Relaxed structures from a DFT study of interstitial Ag at the Zn core of the 30° Shockley partial in ZnS (F-43m)

They can include metastable forms and reference structures, such as a clean host or a free molecule. Learned potentials proposed many of the starting structures, and made any amorphous part.

The defect in the dipole's cell (AgS288Zn288, charge -2, net moment 1 μB), relaxed in r2SCAN:
577
Lattice="20.4859 -18.6917 0.9476 19.2474 18.6917 -1.1336 0 0 15.2456" pbc="T T T"
Zn 25.905 9.762 -0.525
S 25.897 12.075 -0.481
S 21.552 5.838 -0.38
Zn 17.106 6.581 -0.371
Zn 23.738 6.639 -0.441
S 17.1 8.923 -0.389
S 23.711 8.964 -0.443
Zn 12.666 9.676 -0.445
Zn 19.299 9.713 -0.392
S 12.696 12.027 -0.428
S 19.316 12.049 -0.359
Zn 14.907 12.807 -0.358
Zn 21.518 12.85 -0.394
S 21.558 15.18 -0.324
Zn 17.187 15.943 -0.275
Zn 12.99 0.322 -0.034
Zn 17.556 -2.727 0.08
Zn 24.206 -2.704 0.075
S 15.388 -3.522 0.162
S 13.267 -6.66 0.361
Zn 28.795 -5.97 0.378
Zn 11.035 -2.738 0.389
Zn 8.858 -5.843 0.56
S 8.84 -3.545 0.644
Zn 29.297 0.613 0.585
S 29.038 -3.718 0.676
S 35.462 -3.543 0.673
Zn 31.215 -2.838 0.772
Zn 4.52 -2.705 0.751
S 37.797 -0.409 0.784
Zn 35.612 0.373 0.838
S 4.588 -0.372 0.856
Zn 2.428 0.415 0.927
S 31.408 -0.457 1.016
Zn 9.138 0.302 0.965
S 35.749 2.71 1.004
Zn 4.836 3.517 1.1
Zn 31.441 3.556 1.131
S 9.325 2.668 1.221
S 31.451 5.876 1.193
S 29.264 2.835 1.34
Zn 7.123 6.585 1.255
Zn 27.025 6.682 1.349
S 11.563 5.747 1.416
S 27.009 8.994 1.372
Zn 24.812 12.87 1.435
Zn 11.574 3.364 1.458
Zn 24.91 3.532 1.494
S 18.236 5.825 1.539
S 24.848 5.862 1.459
Zn 13.764 6.54 1.494
Zn 20.43 6.611 1.52
S 13.778 8.895 1.468
S 20.409 8.944 1.511
Zn 15.981 9.685 1.515
Zn 22.605 9.743 1.465
S 16.012 12.029 1.546
S 22.609 12.069 1.503
S 16.113 2.706 1.593
S 22.735 2.729 1.596
Zn 18.298 3.488 1.607
Zn 18.217 12.823 1.551
S 18.276 15.16 1.625
Zn 20.483 15.968 1.592
S 27.366 -0.367 1.722
Zn 22.891 0.398 1.747
S 20.718 -0.393 1.793
Zn 16.306 0.372 1.797
S 14.162 -0.418 1.875
S 23.087 -15.941 2.037
S 18.685 -3.505 1.991
S 25.377 -3.476 1.994
Zn 20.871 -2.723 1.958
Zn 18.699 -15.176 2.075
S 18.768 -12.841 2.139
S 25.375 -12.831 2.121
Zn 20.972 -12.048 2.107
S 20.994 -9.712 2.121
Zn 23.201 -8.93 2.124
S 16.559 -6.621 2.147
S 23.2 -6.591 2.079
Zn 18.747 -5.832 2.083
Zn 25.416 -5.817 2.11
Zn 14.258 -2.736 2.062
Zn 27.597 -2.686 2.112
Zn 14.402 -12.058 2.223
S 27.627 -9.753 2.194
Zn 16.584 -8.943 2.171
S 14.395 -9.742 2.257
Zn 29.864 -9.057 2.329
S 29.903 -6.728 2.32
Zn 12.159 -5.878 2.273
S 12.123 -3.59 2.258
Zn 9.971 -8.944 2.398
S 9.954 -6.638 2.449
Zn 32.103 -5.94 2.459
S 5.581 -3.504 2.644
Zn 34.447 -2.766 2.63
Zn 7.796 -2.697 2.57
S 32.267 -3.603 2.656
Zn 38.891 0.398 2.697
S 1.332 -0.385 2.828
S 7.834 -0.39 2.75
S 34.591 -0.428 2.784
Zn 5.707 0.409 2.766
Zn 32.441 0.417 2.867
Zn 34.701 3.516 2.927
S 5.932 2.746 3.006
S 32.506 2.739 3.038
Zn 8.203 3.43 3.114
Zn 30.342 6.655 3.102
Zn 28.145 3.603 3.211
S 8.223 5.797 3.17
S 28.136 5.913 3.243
Zn 10.457 6.51 3.32
S 10.48 8.865 3.298
Zn 25.902 9.764 3.284
S 25.895 12.076 3.329
S 12.76 2.659 3.405
S 26.006 2.748 3.414
S 14.906 5.799 3.411
S 21.545 5.843 3.426
Zn 17.103 6.582 3.438
Zn 23.732 6.64 3.358
S 17.098 8.923 3.422
S 23.708 8.965 3.364
Zn 12.684 9.648 3.386
Zn 19.297 9.715 3.417
S 12.727 11.992 3.423
Zn 21.518 12.853 3.415
Zn 26.175 0.418 3.533
S 19.43 2.722 3.523
Zn 14.946 3.45 3.477
Zn 21.61 3.512 3.484
S 19.316 12.05 3.452
Zn 14.928 12.789 3.468
S 21.559 15.183 3.489
Zn 17.221 15.94 3.558
S 10.926 -0.549 3.693
S 17.432 -0.4 3.716
S 24.013 -0.389 3.667
Zn 19.595 0.392 3.677
Zn 12.985 0.321 3.774
Zn 21.999 -15.161 3.946
S 22.009 -3.492 3.875
Zn 17.555 -2.727 3.885
Zn 24.213 -2.721 3.868
S 19.787 -15.957 3.976
S 22.069 -12.822 4.01
Zn 24.286 -12.046 4.025
S 24.313 -9.701 4.034
Zn 19.887 -8.936 4.027
S 19.87 -6.605 3.991
S 26.544 -6.583 4.035
Zn 22.07 -5.826 3.975
S 15.387 -3.522 3.971
S 15.488 -12.849 4.122
Zn 17.683 -12.053 4.052
S 17.69 -9.725 4.072
Zn 26.534 -8.938 4.085
Zn 15.439 -5.84 4.054
Zn 28.768 -5.81 4.136
S 28.781 -3.446 4.107
Zn 13.285 -8.968 4.169
S 13.265 -6.661 4.171
Zn 11.033 -2.739 4.199
S 11.079 -9.724 4.29
Zn 8.856 -5.843 4.37
Zn 31.007 -2.783 4.447
S 35.508 -3.562 4.529
S 8.838 -3.546 4.455
Zn 4.521 -2.703 4.563
S 37.826 -0.412 4.614
S 4.591 -0.37 4.669
S 31.22 -0.414 4.715
Zn 2.432 0.418 4.74
Zn 35.659 0.386 4.688
Zn 9.137 0.302 4.775
S 35.767 2.718 4.829
Zn 4.839 3.524 4.911
Zn 31.467 3.586 4.943
S 9.327 2.668 5.034
S 31.443 5.89 5.005
Zn 29.258 0.614 5.055
S 29.254 2.863 5.14
Zn 7.129 6.6 5.065
Zn 27.021 6.679 5.149
S 11.571 5.737 5.241
S 27.008 8.989 5.178
Zn 24.813 12.873 5.245
Zn 11.577 3.356 5.277
Zn 24.885 3.544 5.293
S 18.232 5.827 5.348
S 24.841 5.868 5.261
Zn 13.772 6.531 5.315
Zn 20.422 6.616 5.326
S 13.791 8.884 5.299
S 20.408 8.948 5.319
Zn 15.991 9.676 5.336
Zn 22.601 9.751 5.269
S 22.609 12.075 5.312
S 16.106 2.705 5.401
S 22.72 2.733 5.397
Zn 18.288 3.491 5.411
S 16.026 12.018 5.373
Zn 18.227 12.817 5.371
Zn 20.494 15.966 5.413
S 27.304 -0.381 5.524
Zn 22.879 0.405 5.538
S 18.291 15.153 5.457
S 20.71 -0.391 5.593
Zn 16.294 0.372 5.6
S 14.152 -0.42 5.683
S 23.091 -15.936 5.848
S 18.68 -3.505 5.797
S 25.353 -3.473 5.815
Zn 20.864 -2.721 5.76
Zn 18.717 -15.169 5.894
S 25.381 -12.822 5.932
Zn 20.977 -12.045 5.92
S 20.996 -9.709 5.933
Zn 23.203 -8.93 5.935
S 23.195 -6.589 5.892
Zn 18.745 -5.832 5.893
Zn 25.406 -5.821 5.923
Zn 14.253 -2.737 5.87
Zn 27.571 -2.725 5.909
S 18.773 -12.836 5.952
Zn 14.404 -12.052 6.034
S 27.631 -9.732 6.004
Zn 16.584 -8.942 5.981
S 16.557 -6.621 5.957
S 14.393 -9.738 6.068
Zn 29.851 -8.982 6.111
S 29.869 -6.623 6.07
Zn 12.157 -5.879 6.082
S 12.119 -3.591 6.068
Zn 9.969 -8.945 6.206
S 9.952 -6.639 6.258
Zn 32.09 -5.888 6.25
S 32.142 -3.534 6.355
Zn 34.369 -2.77 6.408
Zn 7.798 -2.696 6.382
S 5.583 -3.502 6.455
Zn 38.91 0.4 6.523
S 1.346 -0.387 6.645
S 7.837 -0.389 6.564
S 34.501 -0.421 6.56
Zn 5.711 0.412 6.579
Zn 32.349 0.416 6.632
Zn 34.692 3.516 6.739
S 32.485 2.735 6.843
S 5.935 2.751 6.817
Zn 8.206 3.438 6.924
Zn 30.341 6.666 6.924
S 8.226 5.808 6.979
S 28.133 5.92 7.049
Zn 28.117 3.622 7.052
Zn 10.454 6.541 7.121
S 10.466 8.907 7.081
Zn 25.902 9.769 7.091
S 25.896 12.08 7.139
S 12.766 2.656 7.222
S 25.982 2.768 7.211
S 14.914 5.792 7.23
S 21.538 5.85 7.231
Zn 23.717 6.663 7.154
S 17.108 8.916 7.242
S 23.704 8.982 7.168
Zn 12.675 9.679 7.189
Zn 19.305 9.71 7.235
S 12.702 12.031 7.216
Zn 21.524 12.849 7.232
S 19.415 2.723 7.327
Zn 14.953 3.445 7.296
Zn 21.588 3.521 7.284
Zn 17.11 6.576 7.257
S 19.325 12.045 7.271
Zn 14.914 12.802 7.272
S 21.567 15.179 7.307
Zn 26.13 0.454 7.373
Zn 17.182 15.939 7.359
S 10.93 -0.548 7.508
S 17.41 -0.405 7.518
S 23.986 -0.384 7.458
Zn 19.566 0.394 7.468
Zn 12.99 0.318 7.592
S 21.986 -3.493 7.683
Zn 17.544 -2.73 7.691
Zn 24.179 -2.718 7.684
S 19.796 -15.955 7.794
Zn 22.007 -15.159 7.761
S 22.072 -12.821 7.822
Zn 24.288 -12.045 7.837
S 24.312 -9.7 7.845
Zn 19.884 -8.939 7.839
S 19.863 -6.608 7.802
S 26.533 -6.581 7.848
Zn 22.061 -5.828 7.788
S 15.378 -3.525 7.78
S 28.767 -3.439 7.828
S 15.479 -12.85 7.934
Zn 17.679 -12.056 7.864
S 17.686 -9.727 7.883
Zn 26.53 -8.937 7.899
Zn 15.437 -5.841 7.865
Zn 28.753 -5.811 7.947
Zn 13.284 -8.966 7.982
S 13.262 -6.66 7.981
Zn 11.035 -2.738 8.012
S 11.076 -9.717 8.101
Zn 8.858 -5.842 8.181
Zn 31 -2.764 8.246
S 8.84 -3.544 8.267
S 35.453 -3.547 8.313
Zn 4.527 -2.703 8.378
S 37.792 -0.41 8.407
S 4.597 -0.37 8.483
S 31.177 -0.397 8.508
Zn 35.616 0.382 8.47
Zn 9.14 0.305 8.587
Zn 2.439 0.418 8.557
S 35.755 2.715 8.634
Zn 4.842 3.523 8.724
S 9.328 2.672 8.844
Zn 31.456 3.587 8.767
S 31.438 5.892 8.817
Zn 7.129 6.6 8.877
Zn 29.225 0.623 8.971
S 29.238 2.874 8.952
S 11.567 5.751 9.041
Zn 27.018 6.694 8.963
S 27.008 9.002 8.986
Zn 11.577 3.367 9.084
Zn 24.838 3.607 9.076
S 24.826 5.915 9.055
Zn 13.77 6.541 9.122
Zn 20.433 6.609 9.149
S 13.785 8.897 9.097
S 20.415 8.942 9.138
Zn 15.988 9.682 9.142
Zn 22.609 9.743 9.092
S 22.614 12.069 9.129
Zn 24.816 12.871 9.059
S 16.116 2.702 9.22
S 22.695 2.744 9.191
Zn 18.3 3.484 9.236
S 18.241 5.821 9.167
S 16.017 12.025 9.174
Zn 18.221 12.819 9.178
Zn 20.482 15.966 9.218
S 27.247 -0.367 9.294
Zn 22.802 0.414 9.308
S 18.275 15.157 9.251
S 20.654 -0.398 9.384
Zn 16.306 0.368 9.423
S 14.161 -0.42 9.501
S 18.658 -3.513 9.606
S 25.32 -3.475 9.611
Zn 20.835 -2.724 9.567
Zn 27.532 -2.724 9.641
S 23.094 -15.937 9.663
Zn 18.707 -15.172 9.704
S 25.381 -12.823 9.744
Zn 20.973 -12.049 9.731
S 20.991 -9.713 9.744
Zn 23.198 -8.934 9.747
S 23.183 -6.595 9.703
Zn 18.739 -5.838 9.706
Zn 25.39 -5.822 9.736
Zn 14.258 -2.738 9.686
S 18.768 -12.839 9.763
S 27.629 -9.734 9.814
Zn 16.58 -8.945 9.794
S 16.551 -6.625 9.769
Zn 14.399 -12.053 9.85
S 14.389 -9.739 9.879
Zn 29.848 -8.976 9.915
S 29.858 -6.617 9.87
Zn 12.159 -5.877 9.896
S 12.123 -3.59 9.881
Zn 9.971 -8.94 10.023
S 9.954 -6.635 10.071
Zn 32.072 -5.857 10.058
S 32.093 -3.509 10.173
Zn 34.328 -2.766 10.215
Zn 7.801 -2.695 10.194
S 5.587 -3.503 10.269
Zn 38.889 0.396 10.32
S 1.33 -0.387 10.45
S 7.84 -0.389 10.376
S 34.503 -0.421 10.352
Zn 5.713 0.411 10.393
Zn 32.351 0.414 10.459
Zn 34.679 3.516 10.549
S 5.936 2.749 10.63
S 32.482 2.745 10.65
Zn 8.207 3.437 10.736
Zn 30.339 6.662 10.747
S 8.225 5.806 10.79
Zn 28.11 3.635 10.881
S 28.126 5.941 10.854
Zn 10.452 6.541 10.928
S 10.465 8.905 10.882
Zn 25.905 9.765 10.908
Zn 25.95 0.58 11.032
S 12.766 2.66 11.03
S 25.934 2.871 10.969
S 14.913 5.798 11.037
Zn 23.734 6.643 10.996
S 17.104 8.921 11.05
S 23.711 8.968 10.991
Zn 12.672 9.683 10.991
Zn 19.303 9.711 11.046
S 12.697 12.032 11.009
S 25.898 12.077 10.953
Zn 21.521 12.849 11.042
Zn 14.954 3.449 11.106
Zn 21.616 3.507 11.121
S 21.551 5.839 11.054
Zn 17.11 6.579 11.067
S 19.32 12.047 11.078
Zn 14.908 12.805 11.076
S 21.56 15.179 11.113
S 23.871 -0.388 11.211
S 19.435 2.718 11.151
Zn 17.18 15.942 11.16
S 10.933 -0.547 11.321
S 17.43 -0.404 11.344
Zn 19.594 0.387 11.31
Zn 12.992 0.322 11.403
S 21.946 -3.506 11.485
S 28.714 -3.449 11.54
Zn 17.552 -2.73 11.513
Zn 24.127 -2.71 11.471
S 19.788 -15.959 11.601
Zn 22 -15.163 11.571
S 22.067 -12.825 11.633
Zn 24.284 -12.051 11.648
S 19.856 -6.614 11.614
Zn 22.054 -5.836 11.604
S 15.384 -3.524 11.596
S 15.479 -12.849 11.744
Zn 17.675 -12.057 11.676
S 17.682 -9.729 11.694
S 24.306 -9.707 11.657
Zn 19.88 -8.944 11.651
Zn 26.525 -8.948 11.711
S 26.52 -6.596 11.652
Zn 15.439 -5.841 11.679
Zn 28.725 -5.798 11.744
Zn 13.285 -8.966 11.797
S 13.264 -6.66 11.795
Zn 11.037 -2.737 11.825
S 11.079 -9.717 11.915
Zn 8.859 -5.842 11.995
S 8.842 -3.544 12.079
S 35.455 -3.546 12.101
Zn 30.925 -2.65 12.08
Zn 4.522 -2.704 12.187
S 37.789 -0.41 12.214
S 4.59 -0.371 12.291
S 31.148 -0.327 12.277
Zn 35.608 0.377 12.271
Zn 9.141 0.303 12.4
Zn 2.429 0.415 12.363
S 35.748 2.712 12.441
Zn 4.838 3.52 12.535
Zn 31.404 3.552 12.584
S 31.44 5.876 12.631
S 9.328 2.67 12.655
S 29.206 2.872 12.738
Zn 7.127 6.594 12.688
S 11.566 5.75 12.848
Zn 27.025 6.684 12.785
S 27.01 8.997 12.803
S 26.983 -0.185 12.876
Zn 11.576 3.366 12.893
S 24.846 5.87 12.895
Zn 13.767 6.544 12.929
S 13.779 8.899 12.902
S 20.413 8.942 12.948
Zn 22.608 9.742 12.904
S 22.612 12.068 12.939
Zn 24.814 12.87 12.87
S 16.117 2.705 13.03
S 22.733 2.727 13.029
Zn 18.303 3.485 13.047
Zn 24.905 3.539 12.967
S 18.241 5.823 12.977
Zn 20.434 6.608 12.961
Zn 15.983 9.686 12.95
S 16.011 12.03 12.981
Zn 18.216 12.821 12.986
Zn 20.479 15.966 13.026
Zn 27.316 -2.489 13.146
S 18.272 15.159 13.056
S 20.709 -0.395 13.227
Zn 16.308 0.371 13.237
Zn 22.887 0.395 13.179
S 14.164 -0.418 13.312
S 18.676 -3.508 13.427
S 25.257 -3.493 13.388
Zn 20.86 -2.724 13.4
Zn 29.145 0.625 13.388
S 23.09 -15.94 13.472
Zn 18.698 -15.176 13.513
Zn 20.969 -12.052 13.542
S 23.186 -6.601 13.516
Zn 18.743 -5.835 13.52
Zn 25.403 -5.83 13.546
Zn 14.259 -2.736 13.499
S 18.765 -12.843 13.573
S 25.379 -12.827 13.555
S 20.988 -9.717 13.556
S 27.628 -9.741 13.625
Zn 16.581 -8.946 13.607
Zn 23.195 -8.938 13.56
S 16.555 -6.624 13.582
Zn 14.392 -12.061 13.663
S 14.391 -9.743 13.692
Zn 29.848 -8.984 13.718
S 29.857 -6.627 13.662
Zn 12.16 -5.877 13.709
S 12.125 -3.589 13.694
Zn 9.972 -8.943 13.836
S 9.955 -6.636 13.884
Zn 32.072 -5.862 13.855
S 32.133 -3.52 13.948
Zn 34.358 -2.759 14.011
Zn 7.798 -2.696 14.005
S 5.584 -3.504 14.079
Zn 38.885 0.395 14.127
S 7.837 -0.39 14.185
S 34.519 -0.421 14.164
Zn 32.314 0.337 14.245
Zn 5.709 0.408 14.202
S 1.328 -0.387 14.26
S 5.933 2.747 14.441
Zn 34.655 3.495 14.355
Ag 29.228 -1.662 14.532
S 32.469 2.697 14.458
Zn 8.204 3.433 14.547
S 8.223 5.801 14.602
Zn 30.344 6.658 14.55
Zn 28.173 3.629 14.693
S 28.134 5.939 14.681
Zn 10.451 6.535 14.737
S 10.46 8.897 14.695
S 12.764 2.66 14.839
S 14.909 5.799 14.845
S 26.022 2.751 14.856
Zn 14.951 3.451 14.914
Zn 21.62 3.505 14.93
Zn 26.191 0.389 14.999
S 19.437 2.719 14.962
S 10.93 -0.547 15.13
S 23.996 -0.383 15.106
Zn 19.602 0.389 15.121
S 17.436 -0.401 15.155
S 22.002 -3.495 15.314
S 19.785 -15.96 15.41
Zn 21.997 -15.165 15.381
S 22.065 -12.827 15.444
S 19.866 -6.609 15.427
Zn 22.065 -5.828 15.414
Zn 17.671 -12.062 15.486
Zn 24.282 -12.055 15.46
S 17.685 -9.732 15.506
S 24.304 -9.712 15.468
Zn 26.523 -8.956 15.523
Zn 19.882 -8.941 15.462
S 26.537 -6.607 15.467
Zn 15.441 -5.839 15.49
S 15.477 -12.864 15.554
Zn 13.287 -8.966 15.607
S 11.082 -9.719 15.727
